Computed values

crystal & case & method & remark & result \\
\hline
amorphous In-Ga-Zn oxide (In:Ga:Zn = 1:1:4) & Zn atom (bonded to 4 O; 2.99 Å from the defect) at an O vacancy (charge 0; the missing O was bonded to 2 In and 2 Zn; nearest metals In at 1.8 Å, In at 2.2 Å, Zn at 2.4 Å, Zn at 3.0 Å and Zn at 3.4 Å) & DFT (r2SCAN) & such values missed their lab check; a learned potential made the glass; it may ionize in a larger cell & ⁶⁷Zn quadrupole coupling constant (C_Q) -22.8 MHz; EFG asymmetry parameter η 0.67 \\
H/Al(111) with 4.8 H atoms nm⁻² adsorbed on the originally clean surface & 0.83 nm² cell & r2SCAN+rVV10 & a rebuilt layer, which a real surface needn't reach; from a provisional projection & ⟨ICOHP⟩ of intact Al–Al back bonds, before modification, surface Al sites taking up 1 added H -1.95 eV; mean ICOHP of the intact Al–Al back bonds after modification, for surface Al bonded to 1 added H -1.81 eV \\
interstitial H in amorphous In2O3 & - & HSE06 (relaxed in HSE06) & a learned potential made the glass; the activation energy is too high, to judge by measurements & std. dev. over samples of the long-range hopping barrier from the deepest site, charge +1 0.08 eV \\
amorphous Si3N4 with 4.3 NH2 and 4.3 NH per nm² & reaction N-H* + SiHCl3 → N-SiHCl2* + HCl, 1.16 nm² cell, gas at 10 Pa & transition-state theory on r2SCAN+rVV10 & this method missed its lab check on sticking probabilities; its edge-sharing tetrahedra may be unusually reactive; one patch of a glass that a learned potential made; the adsorbed by-product has given its proton to another atom; the slab has a lower form & log10 of the backward rate constant (s⁻¹) at 250 °C 7.7 \\